Calculations on the (10-11) surface of RuIr4 (R-3m) (7.0 Å film) with PBEsol yield a work function of 5.3 eV. Calculations on the (111) surface of L12 TaRh3 (Pm-3m) (8.9 Å film) with PBEsol yield a work function of 5.0 eV. Calculations on a thin (001)-oriented layer of CaGaAl$_{2}$ (about 11 Å thick (on the ordered crystal's own axes), with In for the outermost Al) with PBEsol yield a work function of 4.1 eV. Calculations on Ni$_{2}$Au$_{3}$CuSn$_{6}$(11-20) surface (P-31m) (3.6 Å film) with AM05 yield a work function of 4.3 eV.